Q: What does SG4 give for trigonal Zn3Ti9C2N (P-3m1) (remark: doubtful: it includes the strain energy of another functional's geometry)?
A: The formation enthalpy is -0.68 eV per atom.

Q: What does r²SCAN+SOC give for monoclinic MoTa3As3P (Cm) (remark: doubtful: it includes the strain energy of another functional's geometry)?
A: The formation enthalpy is -0.62 eV per atom.

Task: estimate the vdW-DF-cx result for monoclinic InAu3Ag (C2/c).
Answer: formation enthalpy -0.11 eV per atom

Task: estimate the DFT (PBEsol) result for cubic Zn4Ag3CuHf4Mg4 (P-43m).
Answer: formation enthalpy -0.14 eV per atom

Task: estimate the PET-OMat-S (machine-learned potential) result for trigonal Cu3Ag5Co4 (P3m1).
Answer: formation enthalpy 0.20 eV per atom

Q: What does r²SCAN+SOC give for tetragonal AgPt3La2Si4 (P-4m2)?
A: The formation enthalpy is -1.02 eV per atom.

Task: estimate the MACE-MPA-0 (machine-learned potential) result for tetragonal VCs2Cl4Br2 (I4/mmm).
Answer: formation enthalpy -1.64 eV per atom

Q: What does PET-OMat-S (machine-learned potential) give for orthorhombic ordered Zr0.75Ti0.25Ni2 (Immm)?
A: The formation enthalpy is -0.38 eV per atom.

Task: estimate the DFT (PBEsol) result for tetragonal BiAgCs2I2Br4 (I4/mmm).
Answer: formation enthalpy -1.18 eV per atom

Task: estimate the MACE-MPA-0 (machine-learned potential) result for Gd2Bi2S3O3 (Cm).
Answer: formation enthalpy -1.85 eV per atom

Task: estimate the r²SCAN+SOC result for SrLaSi4 (I-4m2) (remark: doubtful: it includes the strain energy of another functional's geometry).
Answer: formation enthalpy -0.58 eV per atom

Q: What does DFT (PBEsol) give for monoclinic ZnTi8Sb2 (C2/m)?
A: The formation enthalpy is -0.28 eV per atom.